First-principles data

We ran PBEsol on a (11-20) slab of AgCo3Ni2 [P-6m2] (film thickness 5.1 Å) and found that its vacuum work function is 4.5 eV.
When a (11-20) slab of Ag2SeSrTe [P3m1] (film thickness 6.8 Å) is calculated with MS0, the electron affinity (EA) is 3.0 eV.
When the (10-10) surface of MgCu3Zn2 [P63/mmc] (3.6 Å film) is calculated with r2SCAN (remark: doubtful), the vacuum work function is 4.2 eV.
When a (010) slab of Al2As3Ga3Sb2 [Cm] (film thickness 8.3 Å) is calculated with r2SCAN+rVV10, the electron affinity (EA) is 4.1 eV.
When neutral interstitial Y in RhSi3Y3 [P-1] (28 atoms per supercell) is calculated with BEEF-vdW, the DOS near EF (about ±0.4 eV) is 0.542 states/eV per atom.
We ran PBEsol on a (110) film of AgZnTe2 (about 9 Å thick, with S for the outermost Te) (remark: doubtful: the cells may differ in a second way, such as a distortion that only some of them made, so their differences needn't come from the stated change) and found that its DOS near EF (about ±0.2 eV) is 0.573 states/eV per atom.
We ran r2SCAN+D3(BJ)-ATM+SOC on Ge substituting for Al (4-fold site) in Sr2Ag4ZnAl3 [P-4m2] (1 in 12) (remark: doubtful: it includes the strain energy of another functional's geometry) and found that its substitution energy E_sub is -0.2 eV.
We ran rVV10 on F3O2Re [P21/c] and found that its computed maximum bandgap in the neighbourhood of the Fermi energy is 3.510 eV and its computed E_gap (HOMO-LUMO) is 3.510 eV.